Computed values

MoNCl3 [P-1] | r²SCAN+rVV10 | intralayer electron effective mass: 13 m₀ | density of states effective mass for electrons: 13 m₀ | effective density of states for electrons at T = 300 K: 1.1e+21 per cm³ | CB1–CB2 separation: 0.01 eV | effective mass of holes: 6.4 m₀ | hole eff. mass (in-plane): 7.1 m₀